First-principles data

Formula; Theory; Remark; Interface separation energy [J/m²]
cubic RuAl(100)/rhombohedral ZnSnO3(11-20); r²SCAN+rVV10; this method failed a lab check: work of separation; 2.82
Fm-3m Pd(100) on I41/amd ZrSiO4(110); r²SCAN+rVV10; this method failed a lab check: work of separation; 1.09